Computed values

reaction H2* + I* → HI* + H* on Al-terminated θ-CuAl2(001) precovered with 6.8 I per nm², 1.46 nm² cell | harmonic transition-state theory on RPBE//rev-vdW-DF2 (remark: the surface itself rearranges; the path may rise further; only an estimate, as no saddle converged) | 200 °C forward rate constant per site at unit coverages, log10(k/s⁻¹): 5.1 | 300 °C forward rate constant per site at unit coverages, log10(k/s⁻¹): 5.9 | 400 °C forward rate constant per site at unit coverages, log10(k/s⁻¹): 6.5 | log10 of the reverse reaction rate per site in s⁻¹ at unit coverages and 300 °C: 5.1
Si-O bond breaking by H2O, with assistance from H3PO4, in the water-solvated SiH(GeH3)2-OH cluster model of SiGe, 3 further explicit waters, etchant at 1 mol/L, associative path | ωB97M-V/C-PCM//B3LYP-D4 (remark: this method missed its lab check; in ωB97M-V/SMD it lies below a neighboring minimum, so is no barrier from that side) | relative Gibbs energy of TS2 (Si-O cleavage and H transfer, 25 °C, separated reactants = 0): 61.3 kJ mol⁻¹
bare NiAl(110), ordered monolayer of the carboxylic acid C12H25NO2 (R-COOH → RCOO* + ½ H2, R = 11-aminoundecyl) | optB88-vdW on rev-vdW-DF2 geometries (remark: not checked against measurements; a small difference, which magnifies errors) | differential reaction energy per molecule from 3.46 to 4.33 molecules/nm² (negative = favorable): -3.6 eV
elementary step N2H4* → NH2NH* + H* on (CH3)3CN-covered Mo(321) with 3.0 preadsorbed (CH3)3CN per nm², 1.67 nm² cell | rev-vdW-DF2 (remark: this method missed its lab check on clean surfaces' barriers; the layer has a lower arrangement that the search missed; the search may have missed a lower arrangement of the layer) | activation energy from the adsorbed reactant: 0.57 eV